First-principles data

Crystal & Space group & System & Theory & Remark & Result \\
\hline
amorphous phase of In-Ga-Zn-O with 1:4:1 cation stoichiometry & - & Ga atom (with a share of the trapped electrons; neighbours O at 1.89, 1.95 and 1.95 Å; nearest metal Ga at 2.59 Å; 1.56 Å from the defect) at an O vacancy (charge 0; the missing O was bonded to 2 Ga and 1 Zn; nearest metals Ga at 1.5 Å, Ga at 1.6 Å, Zn at 2.2 Å, Zn at 3.6 Å and Zn at 3.6 Å) & LAK on r2SCAN geometries & such values missed their lab check; a learned potential made the glass & ⁷¹Ga QCC (C_Q) -21.6 MHz; η (EFG) 0.39 \\
one Cl atom on free-standing graphene with a divacancy whose 4 rim atoms are replaced by O & - & - & r2SCAN+rVV10 & barely checked against measurements & binding energy at the most stable site (relative to the free atom, positive if bound) 1.70 eV; formation energy at the deepest site with ½ Cl2 as reference -0.41 eV; ΔE vs a pristine-sheet adatom (deepest site) -0.81 eV \\
zinc-blende GaP & F-43m & Pt on Ga's site, net spin 2 μB at charge +1 and 3 μB at charge 0 & HSE06 & the spin is unsure & charge-state transition level (0/1+) referenced to the VBM 0.30 eV; charge-state transition level (0/1+) under the CBM 1.96 eV \\
β-Si3N4(0001) with respective NH2 and NH surface densities of 6.0 and 6.0 nm⁻² & - & reaction N-H* + Sn(tBu)(NMe2)3 → N-Sn(tBu)(NMe2)2* + HNMe2 (first ligand exchange), simulation cell of area 1.50 nm² & HSE06-D3(BJ)//r2SCAN+rVV10 with a ωB97M-V cluster correction & not checked against measurements; includes a rearrangement after desorption & volatile by-product desorption energy -0.76 eV \\
a-InGaZnO4 & - & In atom (bonded to 5 O; 3.44 Å from the defect) at interstitial H (charge +1; as a hydroxyl; nearest metals Zn at 2.6 Å, In at 2.6 Å, Ga at 2.6 Å, In at 2.7 Å and Zn at 2.8 Å) & r2SCAN & such values missed their lab check, which had only other elements; a learned potential made the glass; includes a lasting rearrangement of the glass & QCC C_Q for In-115 -174 MHz; η (EFG) 0.73 \\
indium gallium oxide (amorphous, 1 In per 1 Ga) & - & In atom (bonded to 6 O; 3.88 Å from the defect) at an O vacancy holding two H (charge 0; as two H on metals; the missing O was bonded to 2 In and 1 Ga; nearest metals Ga at 1.7 Å, In at 2.2 Å, In at 2.2 Å, In at 3.6 Å and Ga at 3.7 Å) & HSE06 on r2SCAN geometries & such values missed their lab check, which had only other elements; a learned potential made the glass & QCC C_Q for In-115 -200 MHz \\
clean α-Al2O3(0001) & - & surface Al atom (bonded to 3 O, and to C and Co of the adsorbate; 0.5 Å above the adsorbate-free surface's top heavy atom) beside intact adsorbed dicobalt hexacarbonyl tert-butylacetylene, θ = 0.73 nm⁻² & r2SCAN ΔSCF on r2SCAN+rVV10 geometries & its lab check passed, but had no case like this; its calibration, in a metal, may not carry over; a bond of the surface opens & Al 2p3/2 BE (vs. E_vac of the adsorbate-free surface, one-point calibration to experiment) 79.25 eV \\
the gas-phase protolysis WO2Cl2 + H2O2 → WO2(OOH)Cl + HCl & - & - & transition-state theory with Eckart tunneling on ωB97M-V//ωB97X-D3(BJ) & this method missed its lab check on rates & log₁₀ of the rate coefficient in cm³ molecule⁻¹ s⁻¹ at 100 °C in the high-pressure limit -20.3; log₁₀ of the rate coefficient in cm³ molecule⁻¹ s⁻¹ at 200 °C in the high-pressure limit -19.1; log₁₀ of the rate coefficient in cm³ molecule⁻¹ s⁻¹ at 300 °C in the high-pressure limit -18.3; log₁₀ of the rate coefficient in cm³ molecule⁻¹ s⁻¹ at 400 °C in the high-pressure limit -17.7 \\
gas-phase reaction HfCp2Cl2 + Si(NH2)4 → Hf(NH2)Cp2Cl + SiCl(NH2)3 & - & second reactant: a molecular model of an amino group; surface modeled: silicon nitride & PBE0-D3(BJ)//ωB97X-D3(BJ) & not checked against measurements & molar reaction enthalpy Δ_rH at T = 298 K 53.5 kJ/mol \\
polar o-Hf0.5Zr0.5O2 with 3.12% of the cations replaced by Sr and 1.56% of the O sites left vacant as compensation & - & -2% biaxial strain relative to the polar phase's (001) plane, lowest-energy orientation for this phase, one Zr16Hf15SrO63 SQS cell & LDA & not checked against measurements & energy relative to the polar orthorhombic Pca2_1 film -24.5 meV per formula unit \\
SiOₓ glass (x = 1.75, simulated as Si40O70) & - & reaction Si-Si + HCl → Si-Cl + H-Si of one molecule with one Si-Si bond, at a 2.34 Å bond chosen as representative, where the Si under attack is bound to 3 O and 1 Si and the departing Si to 3 O and 1 Si, the latter's back bonds at 102°, 115° and 120° to the bond & transition-state theory on r2SCAN+rVV10 & not checked against measurements; the glass is a bond-switching model; other bonds change too; may be several orders of magnitude too high; the highest of 2 saddles; no tunnelling or back reaction & common logarithm of the rate constant in s⁻¹ at T = 25 °C, given a molecule neighboring the bond -13.9; lg r at 25 °C (reaction frequency r per bond in s⁻¹, gas uptake equilibrated at 1 bar) -17.3 \\
zinc-blende ZnS(110), with one H2S for each top Zn, a third of them split into SH and H & - & F atom (in F5W; bonded to W; F-W 1.88 Å) of the adsorbed product of the step S-H* + WF6 → S-WF5* + HF, coverage 0.82 per nm² & r2SCAN ΔSCF on r2SCAN+rVV10 geometries & its lab check passed, but had no case like this; the surface is metastable, as it has a lower form; the product may have lower forms; less sure, as electrons probably drifted into a level that the hole pulls down & F 1s BE (vs. E_vac of the adsorbate-free surface, one-point calibration to experiment) 689.14 eV \\
the gas-phase ligand exchange Ti(N(CH3)2)4 + BCl3 → Ti(N(CH3)2)3Cl + BCl2N(CH3)2 & - & - & transition-state theory with Eckart tunneling on ωB97M-V//ωB97X-D3(BJ) & not checked against measurements; in ωB97M-V at 300 °C it's limited by collisions, so only an upper bound; overstated, as the saddle lies below the reactants & log₁₀ of the rate coefficient in cm³ molecule⁻¹ s⁻¹ at 100 °C in the high-pressure limit -9.6; log₁₀ of the rate coefficient in cm³ molecule⁻¹ s⁻¹ at 200 °C in the high-pressure limit -9.5; log₁₀ of the rate coefficient in cm³ molecule⁻¹ s⁻¹ at 300 °C in the high-pressure limit -9.5; log₁₀ of the rate coefficient in cm³ molecule⁻¹ s⁻¹ at 400 °C in the high-pressure limit -9.5 \\
Al3Ru2 & I4/mmm & Na dopant on a Ru site (Na_Ru) & r2SCAN & not checked against measurements & dissolution energy of Na with elemental bulk Na and Ru as reference states 3.56 eV \\
GeS2 (amorphous) & - & one HF molecule, at the limiting aperture of a single model cell, centered 2.38 Å from the closest atom of the undeformed glass, with a nearest contact of 2.01 Å from diffusant H to network S & r2SCAN+rVV10 & a learned potential made the glass & length of the jump through the saddle point 2.6 Å; net displacement of the most displaced host atom in the barrier-crossing event 1.1 Å; single-jump E_a from the less stable side (coarser settings) 0.02 eV; migration energy E_m for that individual jump from its deeper side, computed with coarser settings 0.19 eV \\
hafnium zirconate & Pc & defect pair of a F dopant on an O site and a Ga dopant on a Hf site (F_O–Ga_Hf), polar orthorhombic phase, Hf and Zr in alternate (001) planes, charge +1, spin 1/2, on the O site with 2 Hf and 1 Zr at a mean 2.11 Å, about C1 symmetry, nucleus: Hf with 7 O at 2.01 to 2.40 Å, 2.4 Å from the atom with the most spin & HSE06 & a lower, rearranged state exists & spin density integrated over the atom's Voronoi cell -0.009 electrons; site-projected net spin of p character (PAW sphere) -0.001 electrons; integrated d spin density inside the atomic PAW sphere -0.007 electrons \\